Calculated properties

Calculations on rhombohedral Pt3NiO8 [R-3m] with vdW-DF2 (remark: doubtful) yield a hole effective mass (harmonic mean over directions) of 7.296 m0.
Calculations on tetragonal Mg2CdZn2Se5 [I-4m2] with r²SCAN+D4 yield a hole effective mass (harmonic mean over directions) of 0.450 m0.